Calculated properties

PET-MAD-S 1.6+D3(BJ) (machine-learned potential) predicts that orthorhombic InB2AlP4 (Amm2) (remark: without LO-TO splitting) has a highest-frequency Γ mode without LO–TO splitting of 681 1/cm.